DFT results

Rh₃Nb₂Ca (P4/mmm, #123)
functional: r2SCAN meta-GGA
PDOS(E_F) of calcium 3d orbitals per eV per atom of Ca: 0.31
PDOS(E_F) of niobium 4d orbitals per eV per atom of Nb: 1.74
PDOS(E_F) of rhodium 4d orbitals per eV per atom of Rh: 0.73